First-principles data

PET-OMAD-S (machine-learned potential) predicts that H6LiNaSi (F-43m) has a polycrystalline P-wave velocity of 7.130 km/s, a transverse sound velocity vt of the polycrystalline aggregate of 4.349 km/s and a Debye temperature from elastic constants of 672.3 K. PET-MAD-S 1.6 (machine-learned potential) predicts that Y6ZnGaC2 (Fm-3m) has a polycrystalline P-wave velocity of 5.674 km/s, a transverse sound velocity vt of the polycrystalline aggregate of 3.376 km/s and a Debye temperature from elastic constants of 391.4 K.